Na2GeN2 (I4/mmm), -0.75% biaxial strain in the (100) plane by SOGGA (remark: without LO-TO splitting) => highest phonon wavenumber at q = 0 (without LO–TO splitting) 963 1/cm
15R-SiC by r²SCAN (remark: without LO-TO splitting) => highest phonon wavenumber at q = 0 (without LO–TO splitting) 945 1/cm [experiment: highest zone-centre phonon 965 cm⁻¹ (15R, Raman)]
YSi2 (P6/mmm), +1.6% uniaxial strain along [0001], other dimensions held by SOGGA (remark: without LO-TO splitting) => highest phonon wavenumber at q = 0 (without LO–TO splitting) 428 1/cm
TiCoAl5 (P4/mmm) by PBEsol (remark: without LO-TO splitting) => highest phonon wavenumber at q = 0 (without LO–TO splitting) 383 1/cm
HfSn₂GeO₈ (Cmm2, no. 35) by PBEsol (remark: without LO-TO splitting) => highest phonon wavenumber at q = 0 (without LO–TO splitting) 770 1/cm
VW2Mo5 (I4/mmm) by PET-OMat-S (machine-learned potential) (remark: without LO-TO splitting) => highest phonon wavenumber at q = 0 (without LO–TO splitting) 264 1/cm
BaSrPF (P4/nmm, no. 129) by r²SCAN (remark: without LO-TO splitting) => highest phonon wavenumber at q = 0 (without LO–TO splitting) 244 1/cm
AuPt₂Zn (I4̄m2, no. 119), (001) in-plane biaxial strain of -3%, no out-of-plane cell relaxation by PBEsol (remark: without LO-TO splitting) => highest phonon wavenumber at q = 0 (without LO–TO splitting) 210 1/cm
Ba₂ScO₃F (P4/nmm, no. 129) by r²SCAN (remark: without LO-TO splitting) => highest phonon wavenumber at q = 0 (without LO–TO splitting) 596 1/cm
ordered In₀.₂₅Ga₀.₇₅Sb₀.₂₅As₀.₇₅ (Amm2, no. 38), at p = 1 GPa by r²SCAN (remark: without LO-TO splitting) => highest phonon wavenumber at q = 0 (without LO–TO splitting) 256 1/cm
ordered Hg₀.₈Zn₀.₂S (I4̄m2, no. 119), uniaxial [100] strain of +1%, laterally clamped by PBEsol (remark: without LO-TO splitting) => highest phonon wavenumber at q = 0 (without LO–TO splitting) 277 1/cm
Li₂SnO₃ (Cmmm, no. 65), under uniaxial strain of -1.2% in the [100] direction by rigid-ion Morse (force field) (remark: without LO-TO splitting) => highest phonon wavenumber at q = 0 (without LO–TO splitting) 751 1/cm
Sn2SSe3 (C2/m) by PET-MAD-S 1.6+D3(BJ) (machine-learned potential) (remark: without LO-TO splitting) => highest phonon wavenumber at q = 0 (without LO–TO splitting) 303 1/cm
Li3PSe3S (Cm) by r²SCAN (remark: without LO-TO splitting) => highest phonon wavenumber at q = 0 (without LO–TO splitting) 512 1/cm
Rb₂NaP (P6₃/mmc, no. 194), biaxially strained by +0.75% in the (0001) plane by LDA (remark: without LO-TO splitting) => highest phonon wavenumber at q = 0 (without LO–TO splitting) 178 1/cm
RuCuSn (P4/nmm) by PET-MAD-S 1.6 (machine-learned potential) (remark: without LO-TO splitting) => highest phonon wavenumber at q = 0 (without LO–TO splitting) 207 1/cm